crystal  system  theory  remark  initial-state Ga 1s binding-energy shift (relative to its element's mean in the defect-free film) [eV]  initial-state Ga 1s binding-energy shift (relative to the same atom without the defect) [eV]
low-density a-InGaZnO₄ model with ρ = 5.24 g·cm⁻³  Ga atom (bonded to 4 O; 3.80 Å from the defect) at an O vacancy (charge 0; the missing O was bonded to 2 Ga and 1 Zn; nearest metals Zn at 1.5 Å, Ga at 1.5 Å, Ga at 2.6 Å, In at 3.3 Å and In at 3.8 Å)  r²SCAN  not checked against measurements; a learned potential made the glass; includes a lasting rearrangement of the glass; with the core hole its sign may differ  -0.16  -0.42